Calculated properties

Q: What does HSE06-D3(BJ)//r²SCAN+rVV10 give for the reaction Hf(NEtMe)4 → HfC12H32N4(H)* (in which the surface's O-H bond parts, with what it took from the surface in brackets; Hf(NEtMe)4 = tetrakis(ethylmethylamido)hafnium) on amorphous HfO2 with 6.7 OH per nm² (1.19 nm² cell) (remark: r2SCAN+rVV10 missed its lab check on barriers; crowded by its periodic images; includes a rearrangement of the surface; one patch of a glass that a learned potential made)?
A: The activation barrier (from the adsorbed state) is 0.50 eV.